Calculated properties

single Cu adatom at a B-type step on Cu(111) with W in every other edge site by transition-state theory on RPBE with PBEsol's prefactor (remark: the same calculation in r2SCAN+rVV10 missed its lab check on barriers; the added element's arrangement is assumed) → downhill hop rate across the step edge, per path, 25 °C 2.6e+10 s⁻¹, downhill hop rate across the step edge, per path, 100 °C 6.4e+10 s⁻¹